DFT results

* Pd5NiGe4 in Pm, +0.75% strain applied along the [100] axis: HSE06 hybrid DFT near-Fermi-level density of states (DOS, window half-width ≈ 0.2 eV) 0.149 states/eV per atom, strain energy E_s 0.291 meV per atom, uniaxial normal stress (compression negative) 0.823 GPa
* Ta2V3W in R-3m, +2% biaxial strain in the (11-20) plane: DFT-LDA (remark: doubtful: the average over energy may be far from the value at the Fermi level itself, and can even change the other way) near-Fermi-level density of states (DOS, window half-width ≈ 0.2 eV) 0.519 states/eV per atom
* YNiSn2 in Cmcm, same cell size and shape as YNiGe2: DFT (PBEsol) near-Fermi-level density of states (DOS, window half-width ≈ 0.2 eV) 0.369 states/eV per atom
* Nb2TaMo6 in C2/m: r2SCAN meta-GGA near-Fermi-level density of states (DOS, window half-width ≈ 0.2 eV) 0.477 states/eV per atom
* Ir4Rh5Ni in P4/mmm, ε = -1.5% along [001], all other strain components zero: mBEEF near-Fermi-level density of states (DOS, window half-width ≈ 0.2 eV) 1.111 states/eV per atom
* SrZrSb2 in R-3m: r²SCAN+SOC near-Fermi-level density of states (DOS, window half-width ≈ 0.2 eV) 0.194 states/eV per atom
* C15 ScAl2 in Fd-3m: r2SCAN meta-GGA near-Fermi-level density of states (DOS, window half-width ≈ 0.2 eV) 0.578 states/eV per atom
* Nb4InGaC2 in P-6m2, -2.4% biaxial strain in the (0001) plane: BLYP near-Fermi-level density of states (DOS, window half-width ≈ 0.2 eV) 0.451 states/eV per atom
* MoIrSi in P-62m: MS2 near-Fermi-level density of states (DOS, window half-width ≈ 0.2 eV) 0.863 states/eV per atom
* Nb4AgAlC2 in P-6m2: r2SCAN meta-GGA near-Fermi-level density of states (DOS, window half-width ≈ 0.2 eV) 0.461 states/eV per atom
* CsEuTe2 in P63/mmc, -1.2% uniaxial strain along [0001]: v2-sregTM near-Fermi-level density of states (DOS, window half-width ≈ 0.2 eV) 1.035 states/eV per atom, spin polarization near E_F 82.98 %, largest on-site spin moment 6.280 μB
* alpha-Fe2O3 in R-3c, at 2.5 GPa: optB88-vdW+SOC (remark: doubtful: the result may owe much to the strain of another method's geometry) near-Fermi-level density of states (DOS, window half-width ≈ 0.2 eV) 0.816 states/eV per atom, largest on-site spin moment 0.929 μB, magnitude of the largest atomic orbital magnetic moment 0.041 μB [expt.: Fe2O3 (α, corundum, R-3c) at ambient pressure: ordered moment = 5 μB (for Fe)]